Calculated properties

compound	theory	remark	complex binding energy (neutral pair from neutral constituents, energy released on pairing) [eV]
F on S's site beside a vacancy of S in the same plane in free-standing monolayer 2H-WS2	r²SCAN+rVV10	not checked against measurements	0.22
vanadium on Mo's site beside O on Te's site in free-standing monolayer 2H-MoTe2	HSE06	not checked against measurements	0.31
Te_S–V_S complex with the vacancy across the layer in free-standing monolayer 2H-MoS₂	r²SCAN+rVV10	not checked against measurements	-0.17